{"compound": "Ag1 Sn1 Th1", "space_group": "P6₃/mmc, No. 194", "method": "DFT (r2SCAN)", "density of states at the Fermi level [per eV per atom]": 0.54}
{"compound": "La5 Se8 Sr1", "space_group": "I-4, No. 82", "method": "r2SCAN+rVV10", "density of states at the Fermi level [per eV per atom]": 0.60}
{"compound": "C3 N2 Zr8", "space_group": "C2/m, No. 12", "method": "DFT (r2SCAN)", "density of states at the Fermi level [per eV per atom]": 0.36}
{"compound": "La4 S8 Y3", "space_group": "C2/m, No. 12", "method": "r2SCAN+rVV10", "density of states at the Fermi level [per eV per atom]": 0.38}
{"compound": "C1 Pd1 Ti2", "space_group": "Cmcm, No. 63", "method": "DFT (r2SCAN)", "density of states at the Fermi level [per eV per atom]": 0.71}
{"compound": "Au8 Ca3 Sn1", "space_group": "R3m, No. 160", "method": "DFT (r2SCAN)", "density of states at the Fermi level [per eV per atom]": 0.28}
{"compound": "N5 Ti6", "space_group": "C2/m, No. 12", "method": "DFT (r2SCAN)", "density of states at the Fermi level [per eV per atom]": 0.45}
{"compound": "Cd1 In4 S1 Sb4", "space_group": "R3m, No. 160", "method": "r2SCAN+rVV10", "density of states at the Fermi level [per eV per atom]": 0.002}
{"compound": "Ca1 La2 Rh9", "space_group": "R-3m, No. 166", "method": "DFT (r2SCAN)", "density of states at the Fermi level [per eV per atom]": 1.01}
{"compound": "Pd3 Zn5", "space_group": "Fmmm, No. 69", "method": "DFT (r2SCAN)", "density of states at the Fermi level [per eV per atom]": 0.33}
{"compound": "Ba5 In6 La1", "space_group": "Immm, No. 71", "method": "DFT (r2SCAN)", "density of states at the Fermi level [per eV per atom]": 0.62}
{"compound": "Mo4 Ti2 V5", "space_group": "C2/m, No. 12", "method": "DFT (r2SCAN)", "density of states at the Fermi level [per eV per atom]": 1.16}